Calculated properties

[PBEsol (partly with r2SCAN force constants) + T-matrix and Boltzmann transport] 4H-carborundum, tin-for-carbon substitution, 4H, hexagonal carbon site, +2 charge state, defect density 1e20 cm⁻³, electron-phonon scattering neglected (remark: the same calculation in r2SCAN missed its lab check on dopants that give free carriers; rough, as its electronic state depends on the k-points; the force constants are rough; sensitive to a small gap between the defect's levels): mode-averaged phonon scattering rate at 2 THz due solely to defect-induced mass disorder = 1.6 ns⁻¹, mode-averaged phonon scattering rate at 3 THz due solely to defect-induced mass disorder = 13 ns⁻¹, mode-averaged phonon scattering rate at 4 THz due solely to defect-induced mass disorder = 110 ns⁻¹, mode-averaged phonon scattering rate at 6 THz due solely to defect-induced mass disorder = 220 ns⁻¹, mode-averaged phonon scattering rate at 8 THz due solely to defect-induced mass disorder = 70 ns⁻¹, mode-averaged phonon scattering rate at 12 THz due solely to defect-induced mass disorder = 83 ns⁻¹
[HSE06 + Boltzmann transport with a constant mean free path] LuIrSn intermetallic (space group P-62m), r2SCAN-relaxed structure (remark: not checked against measurements): transverse orbital magnetoresistance ratio averaged over three axes for field times mean free path of 100 T nm = 1.5 %, transverse orbital magnetoresistance ratio averaged over three axes for field times mean free path of 1000 T nm = 32 %, orbital Δρ/ρ (B ∥ I, three-axis average, Bℓ = 100 T nm) = 0.70 %, orbital Δρ/ρ (B ∥ I, three-axis average, Bℓ = 1000 T nm) = 13 %
[transition-state theory on rev-vdW-DF2//r2SCAN+rVV10] Ru(0001) (clean surface), reaction Ru(dmpd)2 → C14H21Ru* + H* (by C-H scission; Ru(dmpd)2 = bis(2,4-dimethylpentadienyl)ruthenium) at a full inhibitor layer of butanethiol (bound by BuSH → C4H9S* + ½ H2; 5.7 per nm²), less one molecule per cell,, at a gas pressure of 10 Pa, in a 1.57 nm² simulation cell (remark: not checked against measurements; a product has no bond to the surface, and might desorb; an unconfirmed saddle; with estimated vibrations): log10 of the reverse rate constant in s⁻¹ at 250 °C = -7.0
[HSE06 on r2SCAN geometries] amorphous In-Ga-Zn oxide (In:Ga:Zn = 4:2:3), O atom (bonded to 1 In, 1 Ga and 2 Zn at 1.96 to 2.17 Å), defect-free, quenched sample 2 (remark: such values missed their lab check; a learned potential made the glass): ¹⁷O quadrupole coupling constant (C_Q) = 2.38 MHz
[HSE06 ΔSCF on r2SCAN+rVV10 geometries] clean (110)-oriented GaAs surface, surface As atom (bonded to Ga, and to 2 O of the adsorbate; 1.4 Å above the adsorbate-free surface's top heavy atom) beside reacted O3 (split into O2 (on As and Ga) and O (on Ga)), surface concentration Γ = 0.74 nm⁻² (remark: its lab check passed, but had no case like this; other products may be lower; less sure, as electrons probably drifted into a level that the hole pulls down): binding energy offset of the arsenic 3d5/2 photoemission peak from the substrate's own peak = 2.10 eV
[r2SCAN on HSE06 geometries] InGaZnO4 (space group P2/m), F on O's site next to N on O's site, Ga and Zn ordered in rows, charge +1, spin 1/2, on the O site with 2 Ga and 2 Zn at a mean 2.03 Å and the O site with 3 In and 1 Zn at a mean 2.12 Å, about Cs symmetry, nucleus: N with 2 Ga at 1.92 Å and 1 Zn at 1.95 Å, part of the defect and with the most spin: ¹⁴N nuclear quadrupole coupling constant = 4.26 MHz, Voronoi spin population of the atom = 0.835 electrons
[B3LYP-D4/C-PCM] Si(SiH3)2(OH)-GeH3 in an aqueous medium, before reaction begins at the bond denoted by the dash: d(Si–Ge) for the bond to the leaving group = 2.400 Å
[ωB97M-V//ωB97X-D3(BJ)] gaseous MoO2Cl(OEt), name: chloro(ethoxo)dioxomolybdenum: O 2p contribution to the hole orbital after ionisation without geometry relaxation = 71 %, C 2p contribution to the hole orbital after ionisation without geometry relaxation = 13 %, Cl 3p contribution to the hole orbital after ionisation without geometry relaxation = 6 %, H 1s contribution to the hole orbital after ionisation without geometry relaxation = 6 %, √⟨r²⟩ of the orbital emptied upon vertical ionization = 1.9 Å
[ωB97X-D3(BJ)] saddle point for the gas-phase MoF5 + SiH4 → Mo(SiH3)F4 + HF silylation reaction, doublet pathway: incipient H–F bond distance = 1.21 Å, Mayer bond order of the forming H-F bond = 0.38
[one-shot HSE06 on r2SCAN+rVV10 orbitals and geometries] antipolar Pbca Hf0.5Zr0.5O2 (211) slab in vacuum (5 cation layers), clean slab, Hf and Zr on alternating planes, indexed to a 10.0 × 5.2 × 5.1 Å bulk cell (remark: this method missed its lab check; the k-mesh can miss a band edge): ionization energy from the bulk VBM at the surface with the higher vacuum level = 8.27 eV, ionisation energy from the bulk band edge (face with the lower vacuum level) = 8.22 eV
[HSE06 on r2SCAN geometries] amorphous phase of In-Ga-Zn-O with 10:1:1 cation stoichiometry, In atom (neighbours O at 2.04, 2.17, 2.26, 2.28 and 2.29 Å; nearest metal In at 2.99 Å; 2.83 Å from the defect) at an O vacancy holding one H (charge 0; as H on metal; the missing O was bonded to 4 In; nearest metals In at 1.9 Å, In at 2.3 Å, Zn at 2.6 Å, In at 2.8 Å and In at 2.9 Å) (remark: a learned potential made the glass; it may ionize in a larger cell; this form is never the stable one in HSE06): atomic s spin population ρ_s in the PAW sphere = 0.053 electrons, p-orbital spin population in the atom's PAW sphere = 0.036 electrons, atomic d spin population ρ_d within the PAW radius = 0.012 electrons
[PBEsol] interstitial C at the coincidence interface of B20 CoSi(001) with Ti(0001), one solute atom per 1.15 nm², matched at 6:15 surface cells, rotated by 0°, Ti strained by 3.4% and -0.5% (remark: not checked against measurements; an idealized interface, with no sites tried inside the Ti; the partner has distorted; the interface was relaxed in a higher electronic state): segregation energy at the most stable site, relative to an interstitial site in bulk CoSi (negative = favourable) = -5.41 eV